Calculated properties

In2SeS (space group Cm) was studied in PBE+D3(BJ), where its mean spacing of the layers equals 8.168 Å.